Simulation summary

Task: estimate the r²SCAN result for Ti substituting Co at the coincidence heterointerface of B20-structure CoSi(001) with O-terminated α-quartz SiO₂(0001) (substituting for Co 0.6 Å from the interface plane, one solute atom per 1.54 nm², matched at 8:7 surface cells, rotated by 0°, SiO2 strained by 2.9% and 1.8%) (remark: not checked against measurements; an idealized interface, with no sites tried inside the SiO2; the partner has distorted; r2SCAN probably overstates its magnetism; the host has moments that may be an artifact; the interface was relaxed in a higher electronic state).
Answer: segregation energy from a substitutional site in bulk CoSi (negative if bound) -2.54 eV